First-principles data

Q: What does r2SCAN meta-GGA give for the (11-20) rhombohedral Mg4 Se5 Zn1 surface (R3m, #160)?
A: The surface energy per unit area is 0.51 J/m2.

Task: estimate the r2SCAN meta-GGA result for the (103) tetragonal Hg3 Zr5 surface (P4/mmm, #123).
Answer: surface energy per unit area 1.54 J/m2

Q: What does r2SCAN+rVV10 give for the (310) surface of K2Pb2O3 (I213)?
A: The surface energy per unit area is 0.58 J/m2.

Q: What does r2SCAN meta-GGA give for the (11-20) hexagonal Ga1 Ni2 surface (P6_3/mmc, #194) (spin polarisation off)?
A: The surface energy per unit area is 1.82 J/m2.